KNa3Al4Ge4O16 [P21] by r²SCAN → splitting of the top two valence bands 0.00 eV